DFT results

a-HfO₂ (6.7 OH/nm²), H2 adsorbed on a full inhibitor layer of acetylacetone (enol) (bound by Hacac + OH* → C5H7O2* + H2O; 3.3 per nm²), 1.19 nm² supercell, gas pressure 10 Pa by transition-state theory on optB88-vdW//r2SCAN+rVV10 (remark: r2SCAN+rVV10 missed its lab check on layers' densities and losses; one patch of a glass that a learned potential made) -> log10(equilibrium coverage) of the molecularly adsorbed species at 250 °C, as a fraction of sites and with reactions neglected -7.9
clean ruthenium (0001) surface, 1,3-diisopropylimidazol-2-ylidene adsorbed, A = 1.01 nm² per cell by transition-state theory on rev-vdW-DF2//r2SCAN+rVV10 (remark: this method missed its lab check on desorption; crowded by its periodic images) -> Arrhenius desorption activation energy of the intact molecule at 250 °C 2.84 eV, log10 of the molecular desorption rate constant in s⁻¹ at 150 °C -14.0, log10 of the molecular desorption rate constant in s⁻¹ at 250 °C -7.5, log10 of the molecular desorption rate constant in s⁻¹ at 350 °C -3.1, log10 of the molecular desorption rate constant in s⁻¹ at 450 °C 0.0
amorphous In-Ga-Zn oxide (In:Ga:Zn = 4:1:1), O atom (bonded to 3 In and 1 Zn at 2.07 to 2.25 Å), defect-free, quenched sample 2 by DFT (r2SCAN) (remark: such values missed their lab check; a learned potential made the glass; the sign means little, as η is near 1) -> nuclear quadrupole coupling constant C_Q of ¹⁷O 2.49 MHz, asymmetry ηQ of the quadrupole coupling tensor 0.96
*CH₃C(CH)O + *O → *CH₃C(C)O + *OH on Mo(110) by optB88-vdW//rev-vdW-DF2 (remark: not checked against measurements) -> reaction energy at infinite separation of the adsorbed species 0.79 eV
In₂O₃ in the amorphous phase, O atom (bonded to 4 In at 2.12 to 2.40 Å), quenched sample no. 4, free of defects by r2SCAN with semicore states (remark: such values missed their lab check; a learned potential made the glass) -> nuclear quadrupole coupling constant C_Q of ¹⁷O 3.48 MHz
gas-phase dissociative ionization e⁻ + W(NtBu)2(NMe2) → W(NtBu)(NMe2) + NtBu⁺ (rearranged) + 2 e⁻ by ωB97M-V//ωB97X-D3(BJ) (remark: not checked against measurements; a ground state's spin is unsure) -> thermochemical onset at 0 K 11.77 eV
organosilicate glass (SiCOH) with one methyl group to each Si (modelled as Si22C22O33H66), one H2O molecule, at one cell's bottleneck, centred 1.71 Å from the nearest atom of the undisturbed glass, closest contact H to O 1.87 Å by transition-state theory on r2SCAN+rVV10 (remark: not checked against measurements; the glass is a bond-switching model; a lower path may be missing; uncertain by an order of magnitude or more; a real film may be far more permeable) -> log₁₀[P/(mol m⁻¹ s⁻¹ Pa⁻¹)] (that cell, dilute gas, 200 °C) -14.4, log₁₀[P/(mol m⁻¹ s⁻¹ Pa⁻¹)] (that cell, dilute gas, 400 °C) -14.5
a rearranged form of bare β-Ga2O3(010), after adsorbing 0.7 HBr per nm², 1.37 nm² cell by r2SCAN+rVV10 (remark: from a provisional projection) -> pre-modification mean ICOHP of the back bonds to O that survive, at surface Ga that becomes bonded to 1 added Br -5.59 eV, mean ICOHP of the intact Ga–O back bonds after modification, for surface Ga bonded to 1 added Br -4.31 eV